formula	symmetry	system	theory	result
ZrSiO4	I41/amd	Al on Si's site next to N on O's site, charge +3, C1 symmetry	r²SCAN	bond length r(N–O) in the defect centre 1.163 Å; total spin moment m_spin 1 Bohr magnetons
bixbyite In2O3	-	Ti–N complex (Ti_In–N_O), q = +3, point group C1	r²SCAN	bond length r(N–O) in the defect centre 1.357 Å; total spin moment m_spin 1 Bohr magnetons
o-HfO2	No. 29	Sr–N complex (Sr_Hf–N_O), q = -1, 3-coordinate O site, point group C1	RPBE at r2SCAN's lattice	bond length r(N–O) in the defect centre 1.559 Å